Simulation summary

one O atom replacing one Al atom 1.1 Å under the Al-terminated (110) face of Al₃Ta, oxygen relaxes away from the ideal site by RPBE on rescaled rev-vdW-DF2 geometries (remark: the same calculation in rev-vdW-DF2 missed its lab check on pure metals; metastable, as a structure with a displaced host atom lies lower) -> substitution energy (O taken from gaseous H2O minus H2, Al returned to solid Al) 1.35 eV, segregation energy (from the like site 4.0 Å deep, negative if this site is favored) -1.02 eV
Pd on Ta's site in amorphous Ta36Si14N50, mean over sites by RPBE on r2SCAN geometries (remark: not checked against measurements; a learned potential made the glass; the glass settled further at some sites; only 1 site gave a value) -> substitution energy (against bulk Pd and bulk Ta) 1.18 eV